First-principles data

| compound | case | functional | remark | result |
|---|---|---|---|---|
| interstitial O near the Al2O3/Al0.25Ga0.75N(0001) interface | 4.8 Å into the Al0.25Ga0.75N from interface 1, the Ga face, (0001), of Al0.25Ga0.75N against Al2O3, bonded to 2 Al + 2 Ga at charge +2, bonded to 3 Al at charge -2 | DFT-HSE06 | one site in one model; the defect moves or rebonds away from this site; this method missed its lab check | a_iso (14N, atom with the most spin, q = +2) 13.4 MHz |
| an O vacancy with added NH near the interface of amorphous HfO2 on amorphous InGaZn4O7 | 0.2 Å into the amorphous HfO2 from interface 1 | DFT-HSE06 | one site in one model; the passivant doesn't stay bonded at the defect; the defect moves or rebonds away from this site; this method missed its lab check | a_iso (14N, atom with the most spin, q = +4) 22.5 MHz |
| vacancy on the Ga site near the interface of Si3N4 on both polar surfaces of Al0.25Ga0.75N | 0.7 Å into the Al0.25Ga0.75N from interface 1, the metal face, (0001), of Al0.25Ga0.75N against Si3N4, at a site bonded to 4 N | DFT-HSE06 | one site in one model; this method missed its lab check | a_iso (14N, atom with the most spin, q = 0) 12.9 MHz |
| Al vacancy near the pseudomorphic Al0.5Ga0.5N/GaN(0001) interface | 3.5 Å into the Al0.5Ga0.5N from interface 2, the N face, (000-1), of GaN against Al0.5Ga0.5N, at a site bonded to 4 N | DFT-HSE06 | one site in one model; the defect moves or rebonds away from this site; this method missed its lab check | a_iso (14N, atom with the most spin, q = +4) 30.4 MHz |
| N_O with added H near the a-Al2O3/a-InGaZnO4 interface | 6.6 Å into the amorphous InGaZnO4 from interface 2 | DFT-HSE06 | one site in one model; the passivant doesn't stay bonded at the defect; this method missed its lab check | a_iso (14N, atom with the most spin, q = +5) 15.8 MHz |
| oxygen vacancy with added NH near the interface of amorphous HfO2 on monolayer WS2 | 1.1 Å into the amorphous HfO2 from interface 1 | HSE06+D3(BJ) | one site in one model; the passivant doesn't stay bonded at the defect; this method missed its lab check | a_iso (14N, atom with the most spin, q = +3) 25.1 MHz |
| O vacancy with 2 N in place of 2 O beside it near the interface of orthorhombic HfO2(100) on amorphous SiO2 | 0.7 Å into the orthorhombic HfO2 from interface 1 | DFT-HSE06 | one site in one model; involves a charge at which two N have bonded as N2 or its anion; the defect moves or rebonds away from this site; this method missed its lab check | a_iso (14N, atom with the most spin, q = +3) 19.7 MHz |
| N_O near the a-Al2O3/a-InGaZn4O7 interface | 1.0 Å into the amorphous InGaZn4O7 from interface 1, at a site bonded to 1 Al + 2 Ga + 1 Zn | DFT-HSE06 | one site in one model; this method missed its lab check | a_iso (14N, atom with the most spin, q = +2) 35.1 MHz |
| an O vacancy with added NH near the interface of amorphous Al2O3 on β-Ga2O3(-201) | 1.1 Å into the amorphous Al2O3 from interface 1 | DFT-HSE06 | one site in one model; the passivant doesn't stay bonded at the defect; this method missed its lab check | a_iso (14N, atom with the most spin, q = +3) 31.4 MHz |
| N_O with added H near the a-HfO2/a-In2O3 interface | 2.3 Å into the amorphous In2O3 from interface 1 | DFT-HSE06 | one site in one model; the passivant doesn't stay bonded at the defect; this method missed its lab check | a_iso (14N, atom with the most spin, q = +3) 27.6 MHz |
| N_O with added H near the a-Al2O3/a-InGa3Zn2O8 interface | 2.5 Å into the amorphous InGa3Zn2O8 from interface 1 | DFT-HSE06 | one site in one model; the passivant doesn't stay bonded at the defect; this method missed its lab check | a_iso (14N, atom with the most spin, q = +3) 38.9 MHz |
| near-interface O interstitial in Si4O5N2/Si(001) | 2.7 Å into the amorphous Si4O5N2 from interface 1, bonded to 1 N + 1 Si at charge 0, bonded to 2 Si at charge -2 | DFT-HSE06 | one site in one model; this method missed its lab check | a_iso (14N, atom with the most spin, q = -1) 24.2 MHz |
| a Ga vacancy near the interface of SiO2 on the polar faces of GaN | 1.2 Å into the GaN from interface 2, the N face, (000-1), of GaN against SiO2, at a site bonded to 4 N | DFT-HSE06 | one site in one model; the defect moves or rebonds away from this site; this method missed its lab check | a_iso (14N, atom with the most spin, q = -1) 16.6 MHz |